We ran r2SCAN on Pd3Pt3Y2 [Pmmm, no. 47] (+2% biaxial strain in the (001) plane) and found that its distance from Pd to its farthest first-shell neighbor is 2.941 angstrom and its (001) out-of-plane strain is -2.488 %.
We ran r2SCAN on Ag3Al4Mg2Pd [P1, no. 1] (+2.4% uniaxial strain along [100]) and found that its distance from Pd to its farthest first-shell neighbor is 3.085 angstrom and its average Poisson strain is -0.800 %.
When AgAuIn5Pd5 [Cm, no. 8] (-0.5% biaxial strain in the (100) plane) is calculated with r2SCAN, the distance from Pd to its farthest first-shell neighbor is 2.865 angstrom and the (100) out-of-plane strain is 0.412 %.
We ran r2SCAN on Ag3BaGa4PdSr [I212121, no. 24] and found that its distance from Pd to its farthest first-shell neighbor is 2.588 angstrom.
When CoPd2Sn4 [C2/m, no. 12] (-3% biaxial strain in the (001) plane) is calculated with r2SCAN, the distance from Pd to its farthest first-shell neighbor is 3.335 angstrom and the (001) out-of-plane strain is 3.999 %.
We ran r2SCAN on AlPd2Pt [Fmmm, no. 69] and found that its distance from Pd to its farthest first-shell neighbor is 3.087 angstrom.
When GeNi3PdRu2Si2 [Ama2, no. 40] is calculated with r2SCAN, the distance from Pd to its farthest first-shell neighbor is 3.108 angstrom.
We ran r2SCAN on NbPd2 [Immm, no. 71] (+2% uniaxial strain along [100]) and found that its distance from Pd to its farthest first-shell neighbor is 2.888 angstrom and its average Poisson strain is -0.664 %.
We ran PBEsol on Co3Pd4Ni [Pmm2] (-0.5% uniaxial strain along [010]) and found that its distance from Pd to its farthest first-shell neighbor is 2.699 angstrom and its average Poisson strain is 0.151 %.
We ran PBEsol on Fe2MnNi7Pd2 [Pmm2, no. 25] (-1.5% biaxial strain in the (001) plane) and found that its distance from Pd to its farthest first-shell neighbor is 2.588 angstrom and its (001) out-of-plane strain is 1.738 %.
We ran r2SCAN on Ge4NiPd5 [Pm, no. 6] (-0.75% uniaxial strain along [100]) and found that its distance from Pd to its farthest first-shell neighbor is 3.263 angstrom and its average Poisson strain is 0.381 %.